4H-SiC (space group P63mc), Pd on C's site, 4H polytype, hexagonal (h) C site, charge +2, no free-carrier scattering, 1e20 defects/cm³, averaged over directions
functional: HSE06 (partly with r2SCAN force constants) + T-matrix and Boltzmann transport
remark: the same calculation in r2SCAN missed its lab check on dopants that give free carriers; the defect's scattering is probably a little low; from a small supercell, whose images affect the defect strongly
κL at 200 K: 212 W m⁻¹ K⁻¹
κL at 400 K: 137 W m⁻¹ K⁻¹
κL at 600 K: 100 W m⁻¹ K⁻¹